| formula | system | theory | remark | log10 of the forward rate constant in s⁻¹ (200 °C, per site at unit coverages) | log10 of the forward rate constant in s⁻¹ (300 °C, per site at unit coverages) | log10 of the forward rate constant in s⁻¹ (400 °C, per site at unit coverages) | log10 of the backward rate constant in s⁻¹ (300 °C, per site at unit coverages) |
|---|---|---|---|---|---|---|---|
| reaction Ir(cod)(Cp)* + O* → Ir(Cp)* + cyclo[CH(O)CH2CH2CHCHCH2CH2CH]* on Ir(100) | cod: 1,5-cyclooctadiene | harmonic transition-state theory on rev-vdW-DF2 | this method missed its lab check on barriers; the path may rise further; only an estimate, as no saddle converged | -9.1 | -5.2 | -2.4 | -28.8 |